DFT results

Compound, Functional, Remark, Electron barrier [eV], Hole barrier [eV], experimental value
PdS₂ monolayer supported on Sn (100), r2SCAN+rVV10 with HSE06 band edges, "this method failed a lab check: a barrier's change between two contacts, against spectra", 0.474, 1.76, -
"hexagonal C (0001) contact to tetragonal GeO₂ (110), lattice match 3", r2SCAN+rVV10 with HSE06 band edges, this method failed a lab check: a barrier's change between two metals on one substrate, 0.157, 3.59, -
bcc Mo (110) contact to monoclinic SrNb₂O₆ (010), r2SCAN+rVV10 with HSE06 band edges, this method failed a lab check: a barrier's change between two metals on one substrate, 0.283, 4.23, -
film of Mo on GaP (110), r2SCAN with HSE06 band edges, this method failed a lab check: a barrier's change between two contacts on one III–V crystal; this method failed a lab check: a barrier's change between two nitrides or other such compounds on Si or Ge, 0.955, 1.28, "Mo on GaP: Schottky barrier for electrons = 1.13 eV (300 K, n-type; average where reported values spread)"
monoclinic MoO₂ (010) contact to tetragonal CaHI (001), r2SCAN+rVV10 with HSE06 band edges, this method failed a lab check: a barrier's change between two metals on one substrate, 3.41, 0.500, -
"fcc Ag (100) contact to cubic ZnAl₂O₄ (100), lattice match 3", r2SCAN+rVV10 with HSE06 band edges, this method failed a lab check: a barrier's change between two metals on one substrate, 2.82, 3.22, -
cubic PdCu₃ (111) contact to trigonal CaMg₂N₂ (0001), r2SCAN+rVV10 with HSE06 band edges, this method failed a lab check: a barrier's change between two metals on one substrate, 2.52, 0.787, -
C2/m NbTe2(10-1) on C2221 Y3TaO7(010), r2SCAN+rVV10 with HSE06 band edges, this method failed a lab check: a barrier's change between two metals on one substrate, 1.67, 3.40, -
WSe₂ monolayer supported on Nb (100), r2SCAN+rVV10 with HSE06 band edges, "this method failed a lab check: a barrier's change between two contacts, against spectra", 0.589, 1.16, -
"cubic TaC (100) contact to triclinic HfZrO₄ (001) [baddeleyite (001)], lattice match 2", r2SCAN+rVV10 with HSE06 band edges, this method failed a lab check: a barrier's change between two metals on one substrate, 1.72, 3.65, -
arsenene monolayer supported on VS₂, r2SCAN+rVV10 with HSE06 band edges, "this method failed a lab check: a barrier's change between two contacts, against spectra", 1.57, 0.535, -
cubic RuAl (100) contact to monoclinic Y₂Si₂O₇ (010), r2SCAN+rVV10 with HSE06 band edges, this method failed a lab check: a barrier's change between two metals on one substrate, 2.83, 3.79, -
rock-salt NdSb (100) contact to wolframite InNbO₄ (010), r2SCAN+rVV10 with HSE06 band edges, this method failed a lab check: a barrier's change between two metals on one substrate; 4f levels left out, 0.928, 3.94, -
I41/amd Sn(100) on Cm ScAl3N4(010) [wurtzite (11-20)], r2SCAN+rVV10 with HSE06 band edges, this method failed a lab check: a barrier's change between two metals on one substrate, 2.16, 2.88, -
A15 Nb₃Te (110) contact to chalcopyrite AgInTe₂ (110), r2SCAN+rVV10 with HSE06 band edges, this method failed a lab check: a barrier's change between two metals on one substrate, 0.373, 0.423, -
hexagonal V₂AlC (10-10) contact to orthorhombic LaAsTe (101), r2SCAN+rVV10 with HSE06 band edges, this method failed a lab check: a barrier's change between two metals on one substrate, 0.158, 0.297, -